Calculated properties

Q: What does r2SCAN give for a dilute Ru dopant in FeAlSi2 (Cmcm)?
A: The solution energy of Ru on the Fe site is -1.65 eV, the ΔH_sol(Ru on Fe site) at saturation is 0.62 eV and the relaxation volume of Ru on the Fe site is 6.6 Å^3.